FeSi2 in Fm-3m, (001) biaxial strain, ε = +2.4% | GW (G₀W₀@PBEsol) | N(E) within ~0.2 eV of EF: 0.919 states/eV per atom | average Fermi velocity: 3.913 10⁵ m/s
GeHf3Sn2 in P3m1, in the Pb3GeSn2 lattice | HSE03 (remark: doubtful: a control may not isolate what it is meant to, or may not be quite as described) | N(E) within ~0.2 eV of EF: 0.674 states/eV per atom
Mg4RhZn in P4/mmm | LDA | N(E) within ~0.2 eV of EF: 0.314 states/eV per atom
Al4MgY in Immm | HSEsol+SOC | N(E) within ~0.2 eV of EF: 0.322 states/eV per atom
CaMg2Pt2 in I4/mmm | rMS-RPBEl | N(E) within ~0.2 eV of EF: 0.354 states/eV per atom
CaPt3SrZn in R3m, +1.5% [1-100] uniaxial strain | LDA (VWN) | N(E) within ~0.2 eV of EF: 0.295 states/eV per atom
C5Mo2NbW2 in P3m1 | WC | N(E) within ~0.2 eV of EF: 0.293 states/eV per atom
Ag2CdMg in Fm-3m | r2SCAN | N(E) within ~0.2 eV of EF: 0.253 states/eV per atom | average Fermi velocity: 14.26 10⁵ m/s | direction-averaged ωp: 8.737 eV | direction-averaged ρλ: 9.389 10⁻¹⁶ Ω m²